DFT results

1. monolayer NbOI₂ in the NbOI₂-type structure, -2% along the halogen-bridged axis, metal-oxygen chain axis held at its value, relaxed from the polar configuration: r2SCAN (remark: not checked against measurements) lattice constant along the metal–oxygen chains 3.916 angstrom, halogen-bridged-axis lattice constant 7.399 angstrom, separation of the two outermost atomic planes 4.62 angstrom, metal dimerization, long minus short metal-metal distance across the halogen bridges 1.239 angstrom, 2D in-plane polarisation 139 pC/m, cation effective charge over the full polar displacement 9.4 e